DFT results

MACE-MPA-0 (machine-learned potential) predicts that a (100) slab of SiGeO$_4$ (space group Cmmm) (6.1 Å film) has a surface energy of 0.9 J/m².

PBE gives a (10$\bar{1}$0) slab of delafossite CuRhO$_2$ (space group R$\bar{3}$m) (3.6 Å film) a surface energy of 1.0 J/m².